Compound & System & Method & Remark & Stable defect charge state q from VBM to CBM of Si [e] \\
\hline
N(Si)2 dangling-bond defect near the Si(001)/Si$_3$N$_4$ interface & 0.6 Å into the a-Si$_3$N$_4$ from interface 2 & hybrid DFT (HSE06) & one site in one model; shallow levels aren't counted & -1 \\
O vacancy near the interface of HfO$_2$/SiO$_2$ on Si(001) & 0.2 Å into the Si from interface 4, the lower (001) face of Si against SiO2, at a site bonded to 2 Si & TASK & one site in one model; shallow levels aren't counted & 0.00 \\
a regular Si-Si bond near the interface of SiO2 on Si(001) (model 2) & 1.9 Å into the Si from interface 1, at a site bonded to 2 O + 2 Si & DFT (r2SCAN) & one site in one model; shallow levels aren't counted & 0.00 \\
near-interface O interstitial in HfO$_2$/Si(001) & 3.5 Å into the Si from interface 1, the upper (001) face of Si against HfO2, bonded to 2 Si at charge 0 & TASK & one site in one model; shallow levels aren't counted & 0.00 \\
dangling bond on a Si atom back-bonded to three Si atoms, with F added, near the interface between Al$_2$O$_3$ and Si(001) & 0.6 Å deep in Si, interface 2, bottom Si(001)/Al$_2$O$_3$ interface & hybrid DFT (HSE06) & one site in one model; shallow levels aren't counted; a lower structure may be missing & 0.00 \\
an O vacancy near the interface of Si4O5N2 on Si(001) & 0.6 Å into the amorphous Si4O5N2 from interface 1, at a site bonded to 2 Si & TASK & one site in one model; shallow levels aren't counted & 0.00 \\
an O vacancy near the interface of Hf0.5Zr0.5O2/SiO2 on Si(001) & 0.1 Å into the amorphous Hf0.5Zr0.5O2 from interface 3, the second interface of SiO2 with Hf0.5Zr0.5O2, at a site bonded to 1 Si + 1 Zr & hybrid DFT (HSE06) & one site in one model; shallow levels aren't counted & 0.00 \\
a Si dangling bond (backed by two N and one O) with added F near the interface of Si2N2O on Si(001) & 3.4 Å into the amorphous Si2N2O from interface 2 & HISS & one site in one model; shallow levels aren't counted; a lower structure may be missing & 0.00 \\